We ran r2SCAN on orthorhombic Pd₃Rb₂Se₄ (Fmmm, orthorhombic) (on the lattice of Cs2Pd3Se4) and found that its computed band gap is 1.10 eV.
We ran DD-r2SCANH on hexagonal ordered GaSe₀.₇₅S₀.₂₅ (P6₃mc, hexagonal) (-1.2% biaxial strain in the (0001) plane) and found that its computed band gap is 2.42 eV.
We ran TPSSh on monoclinic Nb₂LuYO₈ (Cm, monoclinic) and found that its computed band gap is 4.43 eV.
When orthorhombic PtCaO₃ (Cmcm, orthorhombic) is calculated with PBEsol, the computed band gap is 1.17 eV.
When MgGa2SnAs4 (I-42m) is calculated with r2SCAN0, the computed band gap is 1.92 eV.
When tetragonal Hg₃SeTe₂ (I4̄m2, tetragonal) (-0.75% uniaxial strain along [100]) is calculated with LDA+SOC (remark: doubtful: so small a gap may close between the k-points), the computed band gap is 0.02 eV.
Experimentally, Au2Al (phase not stated) has a band gap of 0 eV (metallic, no gap). We ran HISS on Au2Al (C2/m) (remark: doubtful: it relaxed to a cell whose proportions differ from the given one's by over 8%) and found that its computed band gap is 0.00 eV.
When CsCl-type RuZr is calculated with HISS, the computed band gap is 0.00 eV.